DFT results

ordered Si0.5Sn0.5 (Pmma, No. 51) (pressurized to 2 GPa) was studied in vdW-DF2, where its volume equals 29 Å³ per atom.
Within DFT-r2SCAN, InZrHf (P4/nmm, No. 129) (biaxial ε_∥ = -1.2%, (110) plane) is found to have a calculated band gap of 0.0 eV.
Within DFT-r2SCAN, SnSrN2 (I-42d, No. 122) is found to have a mean electronic relative permittivity of 5.849 and a long-wavelength refractive index (mean over directions) of 2.418.
Sc3Au2Zn (P4/mmm) was studied in AM05, where its formation energy equals -0.7 eV per atom.